{"formula": "TaVWSi6", "sg": "Fmm2, orthorhombic", "xc": "r²SCAN", "mean atomic volume [Å³/atom]": 14}
{"formula": "ordered Ba0.8Ca0.2Se", "sg": "R-3m, rhombohedral", "case": "keeping the Ba4CaTe5 lattice", "xc": "GGA-PBEsol", "theoretical band-gap energy [eV]": 2.0}